Calculated properties

compound	space group	case	method	remark	result
Si(111)–SiO2 interface model 2	-	Si atom (bonded to 3 Si at 2.37 to 2.38 Å; 0.0 Å from the defect's centre; 1.2 Å into the Si from the interface) at a Si dangling bond (backed by three Si, a centre of the Pb family) (charge -1; 1.2 Å into the Si from the interface) in a stack	PBEsol ΔSCF on HSE06 geometries	atoms' shifts narrowly missed their lab check; one small model of the interface; the frozen core made Si's shifts 12% too large in test molecules	defect-induced shift in the Si 2p binding energy of the same atom -1.30 eV; initial-state Si 2p binding energy shift relative to the same atom in the defect-free structure -1.05 eV; final-state contribution to the Si 2p core-level shift relative to the same atom without the defect -0.25 eV
Si0.75Ge0.25(001)/SiO2 heterostructure with the Si0.75Ge0.25 epitaxially strained to Si	-	Si atom (bonded to 3 Si at 2.34 to 2.35 Å and 1 Ge at 2.41 Å; 2.4 Å from the defect's centre; 7.5 Å into the Si0.75Ge0.25 from the interface) at interstitial H (charge -1; 8.7 Å into the Si0.75Ge0.25 from the interface) in a stack	HSE06 ΔSCF	atoms' shifts narrowly missed their lab check; one small model of the interface; the alloy is an ordered stand-in; the frozen core made Si's shifts 12% too large in test molecules	defect-induced shift in the Si 2p binding energy of the same atom -0.40 eV
nitrided SiO2 film on a 4H-SiC(11-20) substrate	-	Si atom (bonded to 1 H at 1.75 Å and 4 C at 1.90 to 1.96 Å; bonded to the added H; 5.2 Å into the 4H-SiC from the interface) at interstitial H (charge -1; 3.8 Å into the 4H-SiC from the interface) in a stack	r2SCAN ΔSCF on HSE06 geometries	atoms' shifts narrowly missed their lab check; one small model of the interface; the frozen core made Si's shifts 12% too large in test molecules	defect-induced shift in the Si 2p binding energy of the same atom -0.61 eV
HfO2/SiO2/Si0.5Ge0.5(001) (channel strained to Si)	-	Si atom (bonded to 3 O at 1.61 to 1.66 Å and 1 Si at 2.50 Å; 1.2 Å from the defect's centre; 2.5 Å into the amorphous SiO2 from the Si0.5Ge0.5/SiO2 interface at the channel's upper face) at an O vacancy (charge 0; 2.3 Å into the amorphous SiO2 from the Si0.5Ge0.5/SiO2 interface at the channel's upper face) in a stack	HSE06 ΔSCF	atoms' shifts narrowly missed their lab check; one small model of the interface; the alloy is an ordered stand-in; the frozen core made Si's shifts 12% too large in test molecules; includes this model's interface dipole	shift in the silicon 2p core-electron binding energy from its mean inside the pristine Si0.5Ge0.5 3.00 eV
Si(001)/SiO2/HfO2 stack	-	Si atom (bonded to 4 O at 1.61 to 1.62 Å; 2.6 Å from the defect's centre; 2.7 Å into the amorphous SiO2 from the Si/SiO2 interface at the channel's lower face) at an O vacancy (charge 0; 2.5 Å into the amorphous SiO2 from the Si/SiO2 interface at the channel's lower face) in a stack	r2SCAN ΔSCF on HSE06 geometries	atoms' shifts narrowly missed their lab check; one small model of the interface; atoms move off their sites; the frozen core made Si's shifts 12% too large in test molecules; includes this model's interface dipole	Si 2p CLS vs. the average BE inside defect-free Si 4.05 eV
SiO2 on the polar faces of GaN	-	Si atom (bonded to 3 O at 1.60 to 1.72 Å and 1 N at 1.73 Å; 1.5 Å from the defect's centre; 1.0 Å into the amorphous SiO2 from the interface at the N face (000-1) of GaN) at an O vacancy (charge +2; 1.7 Å into the amorphous SiO2 from the interface at the N face (000-1) of GaN) in a stack	PBEsol ΔSCF on HSE06 geometries	atoms' shifts narrowly missed their lab check; one small model of the interface; atoms move off their sites; the frozen core made Si's shifts 12% too large in test molecules	defect-induced shift in the Si 2p binding energy of the same atom 2.03 eV; initial-state Si 2p binding energy shift relative to the same atom in the defect-free structure 2.14 eV; final-state contribution to the Si 2p core-level shift relative to the same atom without the defect -0.11 eV
Si3N4/Al0.25Ga0.75N (polar faces)	-	Si atom (bonded to 3 N at 1.73 to 2.10 Å and 1 Ga at 2.53 Å; 2.5 Å from the defect's centre; 1.7 Å into the amorphous Si3N4 from the interface at the metal face (0001) of Al0.25Ga0.75N) at a Ga dangling bond (backed by three N) (charge -1; 0.5 Å into the Al0.25Ga0.75N from the interface at the metal face (0001) of Al0.25Ga0.75N) in a stack	HSE06 ΔSCF	atoms' shifts narrowly missed their lab check; one small model of the interface; the defect has rebonded away from its first site; the frozen core made Si's shifts 12% too large in test molecules	defect-induced shift in the Si 2p binding energy of the same atom -1.48 eV
zinc-blende AlAs	F-43m	O on As's site next to Si on Al's site, charge 0, atom: Si with 3 As at 2.44 Å, part of the defect	r2SCAN ΔSCF	such values missed their lab check; one k-point can split like atoms by about 0.3 eV; the frozen core may make Si's shifts 10 to 20% too large	Si 2p core-level binding energy shift relative to substitutional Si on the Al site in charge state +1 -1.66 eV; Si 2p initial-state CLS vs. Si_Al (q = +1) -1.70 eV; final-state component of the Si 2p CLS (vs. Si_Al with q = +1) 0.04 eV
amorphous SiO2 on amorphous InGaZnO4	-	Si atom (bonded to 3 O at 1.58 to 1.69 Å and 1 F at 1.61 Å; bonded to the added F; 0.3 Å into the amorphous SiO2 from the interface) at an O vacancy with added H and F (charge +2; 0.3 Å into the amorphous InGaZnO4 from the interface) in a stack	PBEsol ΔSCF on HSE06 geometries	atoms' shifts narrowly missed their lab check; one small model of the interface; includes a wider rearrangement of the stack; the frozen core made Si's shifts 12% too large in test molecules	Si 2p XPS peak shift toward higher binding energy from the average position inside the amorphous SiO2 before the defect is introduced 0.78 eV; Si 2p initial-state shift with respect to the average binding energy in the interior of the amorphous SiO2 without the defect 1.08 eV; final-state term in ΔEB(Si 2p), taking the interior mean of the defect-free amorphous SiO2 as zero -0.30 eV
Si4O5N2-covered Si(001)	-	Si atom (bonded to 1 H at 1.50 Å, 1 O at 1.64 Å and 2 Si at 2.36 to 2.39 Å; 3.1 Å from the defect's centre; 1.0 Å into the Si from the interface) at a regular Si-Si bond with added 2 H (charge 0; 1.0 Å into the Si from the interface) in a stack	PBEsol ΔSCF on HSE06 geometries	atoms' shifts narrowly missed their lab check; one small model of the interface; a bond of the stack has broken; the frozen core made Si's shifts 12% too large in test molecules	Si 2p CLS vs. the average BE inside defect-free Si 0.99 eV; Si 2p ΔBE (initial-state part, ref. mean BE inside the Si without the defect) 0.56 eV; Si 2p BE shift due to core-hole screening, relative to the mean line inside the Si in the absence of the defect 0.43 eV
zircon-type HfSiO4	-	N–Si complex (N_O–Si_Hf), charge +1, atom: Si with 5 O at 1.82 to 1.93 Å, 1 N at 1.86 Å and 1 Si at 2.63 Å, part of the defect	PBEsol ΔSCF on r2SCAN geometries	such values missed their lab check; the frozen core may make Si's shifts 10 to 20% too large	Si 2p core-level binding energy shift from the defect-free crystal 1.93 eV
α-Al2O3	-	Ga–Si complex (Ga_Al–Si_Al), charge +1, atom: Si with 6 O at 1.75 to 1.88 Å, part of the defect	r2SCAN ΔSCF	such values missed their lab check; the frozen core may make Si's shifts 10 to 20% too large	Si 2p core-level binding energy shift relative to substitutional Si on the Al site in charge state +1 -0.06 eV; Si 2p initial-state CLS vs. Si_Al (q = +1) -0.06 eV; final-state component of the Si 2p CLS (vs. Si_Al with q = +1) 0.00 eV
SiO2 on Si3N4	-	Si atom (bonded to 4 N at 1.67 to 1.90 Å; 3.3 Å from the defect's centre; 2.4 Å into the amorphous Si3N4 from the interface) at a Si dangling bond (backed by three N) with Al in place of the Si (charge +2; 1.4 Å into the amorphous Si3N4 from the interface) in a stack	HSE06 ΔSCF	atoms' shifts narrowly missed their lab check; one small model of the interface; atoms move off their sites; the frozen core made Si's shifts 12% too large in test molecules	defect-induced shift in the Si 2p binding energy of the same atom 1.40 eV
4H-SiC	P63mc	Cl on C's site next to Sc on Si's site, 4H polytype, charge 0, on the C site with 4 Si at 1.89 Å and the Si site with 4 C at 1.88 to 1.89 Å, atom: Si with 3 C at 1.85 Å and 2 Si at 2.43 to 2.45 Å, 2.7 Å from the defect	HSE06 ΔSCF on r2SCAN geometries	such values missed their lab check; the frozen core may make Si's shifts 10 to 20% too large	Si 2p XPS chemical shift vs. the equivalent site in the defect-free crystal -1.44 eV; Si 2p XPS chemical shift vs. the mean of all silicon sites in the defect-free crystal -1.42 eV
HfO2/SiO2/Si0.75Ge0.25(001) (channel strained to Si)	-	Si atom (bonded to 1 H at 1.46 Å and 3 O at 1.63 Å; bonded to the added H; 2.1 Å into the amorphous SiO2 from the Si0.75Ge0.25/SiO2 interface at the channel's lower face) at interstitial H (charge -1; 2.0 Å into the amorphous SiO2 from the Si0.75Ge0.25/SiO2 interface at the channel's lower face) in a stack	HSE06 ΔSCF	atoms' shifts narrowly missed their lab check; one small model of the interface; the alloy is an ordered stand-in; atoms move off their sites; the frozen core made Si's shifts 12% too large in test molecules	defect-induced shift in the Si 2p binding energy of the same atom -1.51 eV
Si3N4-covered Si(001)	-	Si atom (bonded to 1 H at 1.50 Å and 3 N at 1.67 to 1.74 Å; bonded to the added H; 1.8 Å into the amorphous Si3N4 from the interface) at an N vacancy with added H (charge 0; 0.3 Å into the amorphous Si3N4 from the interface) in a stack	r2SCAN ΔSCF on HSE06 geometries	atoms' shifts narrowly missed their lab check; one small model of the interface; atoms move off their sites; the frozen core made Si's shifts 12% too large in test molecules; includes this model's interface dipole	Si 2p CLS vs. the average BE inside defect-free Si 2.14 eV
BN	F-43m	Si on B's site next to Si on B's site, charge 0, atom: Si with 4 N at 1.71 to 1.81 Å and 1 Si at 2.18 Å, part of the defect	HSE06 ΔSCF on r2SCAN geometries	such values missed their lab check; the frozen core may make Si's shifts 10 to 20% too large	Si 2p core-level binding energy shift relative to substitutional Si on the B site in charge state +1 -2.41 eV
Si0.5Ge0.5(001)/SiO2 heterostructure with the Si0.5Ge0.5 epitaxially strained to Si	-	Si atom (bonded to 1 O at 1.68 Å, 1 Ge at 2.40 Å and 1 Si at 2.41 Å; 1.4 Å from the defect's centre; 0.6 Å into the Si0.5Ge0.5 from the interface) at an O vacancy (charge 0; 0.2 Å into the Si0.5Ge0.5 from the interface) in a stack	HSE06 ΔSCF	atoms' shifts narrowly missed their lab check; one small model of the interface; the alloy is an ordered stand-in; the frozen core made Si's shifts 12% too large in test molecules	defect-induced shift in the Si 2p binding energy of the same atom -0.66 eV